Computed values

Formula, Symmetry, System, Method, Remark, Result
"monolayer of MoS2, then modified (S replaced by 2 O: 2.9 per nm²)", -, "recoil ejection of MoO from the surface, outward-normal kick to the whole MoO group, 1 Mo-S and 3 Mo-O bonds to the surface, Mo 1.53 Å below the highest atom, 1.40 nm² cell, 0 K", RPBE on r²SCAN geometries, not checked against measurements, rigid separation energy of neutral MoO from the surface (no atoms relaxed) 8.43 eV
a-Ga-Zn-O (cation ratio Ga:Zn = 1:1), -, "Ga atom (bonded to 4 O; 2.25 Å from the defect) at an O vacancy (charge +2; the missing O was bonded to 3 Ga; nearest metals Ga at 1.8 Å, Ga at 1.8 Å, Ga at 2.3 Å, Zn at 3.3 Å and Zn at 3.4 Å)", r²SCAN, such values missed their lab check; a learned potential made the glass; includes a lasting rearrangement of the glass, nuclear quadrupole coupling constant C_Q of ⁷¹Ga 15.2 MHz; asymmetry η_Q of the quadrupole coupling tensor 0.60
C, Fd-3m, "(311) surface, 18.2 Å slab, relaxed in the 1×1 cell, cut between atomic planes 0.80 Å apart", r²SCAN, on a k-mesh that may miss the band edges, calculated slab bandgap with surface states 0.00 eV
cubic GaAs, -, "missing Ga atom next to a Se dopant on an As site, charge -1, spin 1/2, about Cs symmetry, nucleus: As with 4 Ga at 2.45 to 2.47 Å, 4.16 Å from the atom with the most spin, mean of 2 alike", HSE06, "probably depends on the cell's size; rough, as it's sensitive to the k-mesh", quadrupole coupling constant e²qQ/h of ⁷⁵As 9.84 MHz; asymmetry of the EFG tensor 0.11
zinc-blende SiGe, F-43m, "interstitial vanadium (V, which isn't a vacancy), an ordered alloy, charge 0, spin 1/2, about C3v symmetry", DD-PBE0 on HSE06 geometries, the ground state is unsure, net spin magnetization summed over all Ge sites 0.13 electrons; net spin magnetization summed over all Si sites -0.03 electrons; net spin magnetization summed over all V sites 0.90 electrons
in-layer Co interstitial defect in free-standing ML 1T-HfS2, -, -, HSE06, "such sites, shapes and spins missed their lab check", total magnetic moment (spin only) in charge state 0 1 μB; d_min(Co–S) in charge state 0 2.20 Å; Bader charge of the Co atom in charge state 0 0.28 e
Re/Al(111) (single adatom), -, -, transition-state theory on RPBE, "the same calculation in r2SCAN+rVV10 missed its lab check on barriers; the adatom is metastable, as it's lower once it enters or rearranges the surface; functionals disagree on its spin; the prefactor is assumed, and may be tenfold off; only a scale, as the barrier is under 3 kT", surface exchange rate per path for the adatom at 100 °C 4.7e+11 s⁻¹; surface exchange rate per path for the adatom at 250 °C 1.5e+12 s⁻¹; surface exchange rate per path for the adatom at 400 °C 3e+12 s⁻¹
rhombohedral AlLaO3, R-3c, Mo dopant on an Al site, DD-RSH-CAM, -, "nearest-neighbour distance d_NN of Mo (neighbour: O), charge +3 1.87 Å; off-centre displacement of the Mo atom at charge +3 0.00 Å; nearest-neighbour distance d_NN of Mo (neighbour: O), charge +2 1.87 Å; off-centre displacement of the Mo atom at charge +2 0.00 Å; nearest-neighbour distance d_NN of Mo (neighbour: O), charge +1 1.96 Å; off-centre displacement of the Mo atom at charge +1 0.00 Å"
Zn on Ga's site with added H near the interface of Si3N4 on the polar faces of GaN, -, "3.5 Å into the GaN from interface 1, the Ga face, (0001), of GaN against Si3N4", r²SCAN, one site in one model; its depth differs with its charge; not checked against measurements, "H binding energy E_b (free-atom reference, E_F at the GaN VBM, positive = bound) 4.74 eV; E_b vs. free H atom (E_F = E_v + E_g/2 in GaN, > 0 if bound) 3.56 eV; E_b vs. free H atom (E_F = E_c of GaN, > 0 if bound) 2.38 eV"
α-Al2O3, -, "Hg dopant on an Al site, spin state with total moment 1 μB for defect charge +2 and 2 μB for defect charge +1", DD-r²SCAN, such values missed their lab check, vertical emission energy for radiative electron capture at charge state +2 7.84 eV; vertical photoionization energy for electron emission from charge state +1 10.09 eV; vertical emission energy for radiative hole capture at charge state +1 0.06 eV; vertical photoionisation energy for hole release from charge state +2 2.31 eV
α-quartz GeO2, P3121, "S on O's site, charge +1, spin 1/2, about C1 symmetry, nucleus: O with 2 Ge at 1.74 to 1.75 Å, 2.98 Å from the atom with the most spin", r²SCAN on HSE06 geometries, "a lower, rearranged state exists", C_Q(¹⁷O) -7.08 MHz; net unpaired spin inside the atomic Voronoi polyhedron 0.038 electrons
the aqueous equilibrium [Cu(C10H13N2O8)(H2O)]²⁻ ⇌ [Cu(C10H12N2O8)(H2O)]³⁻ + H⁺, -, "ligand, in any protonation state: ethylenediaminetetraacetate", PBE0-D3(BJ)/SMD//B3LYP-D4 with no outer waters and a literature proton hydration energy, the same calculation in ωB97M-V/SMD missed its lab check; the method's mean absolute error on like measurements is 4.1 log units, −log₁₀ K_a (T = 25 °C) 12.2
ordered Mg0.5Zn0.5O, Pmc2_1, "As dopant on a Mg site, ordered alloy", DD-RSH-CAM, this charge state isn't settled, "nearest-neighbour distance d_NN of As (neighbour: O), charge +3 1.68 Å; off-centre displacement of the As atom at charge +3 0.05 Å; nearest-neighbour distance d_NN of As (neighbour: O), charge +1 1.78 Å; off-centre displacement of the As atom at charge +1 0.04 Å"
AlRh, Pm-3m, "Pt dopant on a Rh site, element-rich limits at μ_i = μ_i(pure element) or where a vacancy formation energy reaches zero, other compounds neglected", r²SCAN, not checked against measurements, "Pt impurity formation energy in the Rh-rich limit, referenced to bulk Pt 0.36 eV; Pt impurity formation energy in the Al-rich limit, referenced to bulk Pt -1.43 eV"
reaction AlH(CH3)2* → AlH(CH3)* + CH3* on Al/Ni-terminated NiAl(110) precovered with 2.4 dmap per nm², -, "1.64 nm² cell, dmap: 1-dimethylamino-2-propoxide", harmonic transition-state theory on RPBE//rev-vdW-DF2, "the layer rearranges into a higher form than its reference, and a lower one may exist; an adsorbed state may be short-lived; the layer has a lower arrangement that the search missed", log10 of the forward rate constant in s⁻¹ at 200 °C 10.7; log10 of the forward rate constant in s⁻¹ at 300 °C 11.1; log10 of the forward rate constant in s⁻¹ at 400 °C 11.3
cubic Y2O3, Ia-3, "F on O's site next to Si on Y's site, in its lowest form at each charge", DD-r²SCAN, not checked against measurements, "lowest eigenvalue of the elastic dipole tensor in charge state 0 (positive for lattice expansion) -10.2 eV; P_2 (q = 0), elastic dipole tensor eigenvalue with P_1 ≤ P_2 ≤ P_3 (positive for expansion) -5.7 eV; elastic dipole tensor, max. principal value (q = 0, > 0 for expansion) 8.4 eV"
a shorted capacitor of wurtzite Al0.67Sc0.33N (0001) between Pt(111) electrodes, -, "8 cation planes thick, ordered alloy with zigzag chains of the rarer cation, fcc Pt strained to fit the film, abrupt single-domain model, with Ga in place of all the outermost cations at its top interface, at the bottom electrode", LDA on r²SCAN+rVV10 geometries, the same calculation in r2SCAN+rVV10 missed its lab check; includes any change in the interface's bonding, change in electron Schottky barrier height on polarization reversal (P away from minus toward the electrode) -0.38 eV
the reaction SiHCl3* → SiHCl2* + Cl* on Si-terminated IrSi(011) (axes b < a < c) precovered with 7.6 Si per nm², -, 1.57 nm² cell, r²SCAN+rVV10//rev-vdW-DF2, not checked against measurements; the surface itself rearranges; a pose with a barely broken bond is lower; an adsorbed state may be short-lived, "energy change of the surface reaction, each species adsorbed on its own -1.20 eV"
rutile (TiO2)_16 cell with B occupying 3 of the Ti sites and 1 of the interstitial sites, -, "lowest-energy configuration found, relaxed to zero stress, space group P1, parent rutile axes with a ≤ b", LDA, "the same calculation in r2SCAN+rVV10 missed its lab check; the rutile cell can't hold a distortion that may lower it; the cell is polar, so this may be a frozen ferroelectric's response; undoped rutile TiO2 comes out much too soft", soft-mode frequency along the a axis 79 1/cm; polar soft-mode frequency ω_SM along b 79 1/cm; soft-mode wavenumber along c 148 1/cm; Δε_soft/ε_ion along a 0.23; soft-mode fraction of the ionic dielectric constant along b 0.27; soft-mode share of the c-axis lattice permittivity 0.11
a-In-Zn-O (cation ratio In:Zn = 1:3), -, "In atom (neighbours O at 2.13, 2.15, 2.17, 2.19, 2.20 and 2.27 Å; nearest metal Zn at 3.03 Å), melt-quench model no. 6, without defects", r²SCAN ΔSCF, not checked against measurements; a learned potential made the glass, ΔBE(In 3d) relative to the In mean in the defect-free film -0.28 eV
bare m-ZrO2(-111) surface, -, "Si atom (in C2H6ClSi; bonded to 2 C and Cl, and to O of the surface) of reacted SiMe2Cl2 (split into C2H6ClSi (on O and Zr) and Cl (on Zr)), at a coverage of 0.75/nm²", r²SCAN ΔSCF on r²SCAN+rVV10 geometries, not checked against measurements; other products may be lower, core-level Si 2p3/2 binding-energy shift (relative to Si bonded to 2 C and 2 Cl in gaseous SiMe2Cl2) -1.07 eV; initial-state part of the Si 2p3/2 shift (relative to Si bonded to 2 C and 2 Cl in gaseous SiMe2Cl2) -0.01 eV; final-state (screening) part of the Si 2p3/2 shift (relative to Si bonded to 2 C and 2 Cl in gaseous SiMe2Cl2) -1.06 eV
adsorbate-free buckled-dimer Si(100)-p(2×2) surface, -, "one impact of a neutral 25 eV Ne atom, incident at 90° to the surface plane, undeflected path 1.79 and 0.84 Å from Si atoms at the top and 1.4 Å below it, respectively, target temperature 0 K, depth increasing inward from the highest host atom", r²SCAN molecular dynamics, "one trajectory, not a mean", ΔE_pot at 0.8 fs 0.03 eV; ΔE_pot at 5.1 fs 0.17 eV; ΔE_pot at 9.3 fs 0.70 eV; ΔE_pot at 13.6 fs 2.06 eV; ΔE_pot at 18.1 fs 4.49 eV; ΔE_pot at 22.9 fs 7.65 eV
HfZrO4, Pc, "La on Hf's site next to interstitial H, polar orthorhombic phase, Hf and Zr in alternate (001) planes, charge 0, atom: Zr with 7 O at 2.03 to 2.32 Å, 3.8 Å from the defect", PBEsol ΔSCF on r²SCAN geometries, "such values missed their lab check, which had only other elements", binding-energy shift of the Zr 3d photoemission peak from its position in the defect-free material -0.16 eV
borosilicate glass with four B to 15 Si (modelled as Si30B8O72), -, "reaction B-O + HCl → B-Cl + H-O of one molecule with one B-O bond, lowest found in a search over such bonds", r²SCAN+rVV10, "barely checked against measurements; the glass is a bond-switching model; probably about 0.2 eV too low, to judge by coupled cluster on molecules; the attacked bond doesn't fully break", relative TS energy ΔE_TS (w.r.t. the gas-phase reactant and guest-free glass) 0.42 eV